DD-RSH-CAM predicts that LiNbO3-type zinc metatitanate (+0.8% uniaxial strain along [1-100]) has a computed band gap of 5.81 eV. As measured, unstrained ZnTiO3 (R-3) has a band gap of 3.1 eV.